DFT results

Within hybrid DFT (HSE06), polar orthorhombic (Pca21) Hf₀.₅Zr₀.₅O₂ with Y on 6.25% of the cation sites and compensating vacancies on 1.56% of the O sites (cell and ions relaxed to zero stress, single Hf₁₅Zr₁₅Y₂O₆₃ SQS cell) (remark: not checked against measurements) is found to have a calculated bandgap energy (counting any defect levels) of 5.0 eV. La-substituted wurtzite Ga₀.₇₅Sc₀.₂₅N (16.7% cation-site substitution) (unstressed, one Ga₂₈Sc₁₂La₈N₄₈ SQS, uniform polarity inversion across the flat-layer hexagonal state) was studied in HSE06 on r²SCAN+rVV10 geometries, where its calculated bandgap energy (at the transition state) equals 2.2 eV. Within hybrid DFT (HSE06), wz-GaN:Li,P with 8.33% Li and 8.33% P as percentages of all cation sites (cell and ions relaxed to zero stress, single Ga₄₀Li₄P₄N₄₈ SQS cell) (remark: this method missed its lab check) is found to have a calculated bandgap energy (counting any defect levels) of 2.1 eV. a 4-layer stack of MoSi2N4 in AbBcBbA BcCaCcB CaAbAaC AbBcBbA stacking (stacking notation starts at the bottom, capitals mark anions) was studied in optB86b-vdW (remark: not checked against measurements), where its calculated bandgap energy equals 1.3 eV.